Simulation summary

unsupported 6-cation-layer ZrO2 (101) slab cleaved from the tetragonal P42/nmc phase, indices based on a 3.6 × 3.6 × 5.2 Å unit cell, no adsorbates, 1 Ca_Zr + 1 V_O per 45 Å² cell, dopants at the slab center by PBEsol on r²SCAN+rVV10 geometries (remark: not checked against measurements; the doped film is only metastable; includes a rearrangement of a face) -> E_sol(Ca) per Ca, rocksalt CaO absorbed, monoclinic ZrO2 expelled 0.083 eV per Ca, vacuum-level step change abs(ΔE_vac(doped) − ΔE_vac(undoped)) 0.26 eV
a free-standing (101) film of 6 cation layers cut from anatase (I41/amd) TiO2, 2×1 cell, bare, doped with 1 Ca for Ti and 1 O vacancy per 39 Å² cell, dopants in the middle layers by r²SCAN+rVV10 (remark: not checked against measurements) -> solution energy (taking up rock-salt CaO and giving off rutile TiO2) 1.554 eV per Ca, vacuum-level step change abs(ΔE_vac(doped) − ΔE_vac(undoped)) 0.06 eV
unsupported 6-cation-layer Hf0.5Zr0.5O2 (101) slab cleaved from the tetragonal P42/nmc phase, Miller indices for a 3.6 × 3.6 × 5.2 Å cell, alternating Hf and Zr planes, unpassivated, 1 Ca_Hf + 1 V_O per 45 Å² cell, dopants in the surface cation layer by r²SCAN on r²SCAN+rVV10 geometries (remark: not checked against measurements; the doped film is only metastable) -> E_sol(Ca) per Ca, rocksalt CaO absorbed, monoclinic HfO2 expelled -1.550 eV per Ca, change in E_vac(dopant side) − E_vac(far side) due to doping -0.48 eV
isolated slab with 6 metal-atom layers built from bulk P21/c HfO2 in the (001) orientation, 2×1 cell with bare faces: 1 Ca substituted for Hf, 1 V_O, 53 Å² cell, dopant layer = 2nd cation layer from the surface by one-shot HSE06 on r²SCAN+rVV10 orbitals and geometries (remark: not checked against measurements; includes a lasting rearrangement of the host; includes a move of the O vacancy to the surface) -> E_sol(Ca) per Ca, rocksalt CaO absorbed, monoclinic HfO2 expelled 0.795 eV per Ca